Calculated properties

## CH₃F adsorbed on the Mo (321) facet
detailed balance with unit sticking on optB88-vdW//rev-vdW-DF2 results
remark: the same calculation in rev-vdW-DF2 missed its lab check on binding energies
lg(k_des/s⁻¹) at T = 200 °C: 9.5
lg(k_des/s⁻¹) at T = 300 °C: 10.3
lg(k_des/s⁻¹) at T = 400 °C: 10.9

## SiH2I2 adsorbed on Si-terminated C54-TiSi2(111)
detailed balance with unit sticking on r²SCAN+rVV10//rev-vdW-DF2 results
remark: the same calculation in rev-vdW-DF2 missed its lab check on binding energies; a pose with a barely broken bond is lower; some starts fell apart, so it may be short-lived
lg(k_des/s⁻¹) at T = 200 °C: 12.0
lg(k_des/s⁻¹) at T = 300 °C: 12.7
lg(k_des/s⁻¹) at T = 400 °C: 13.2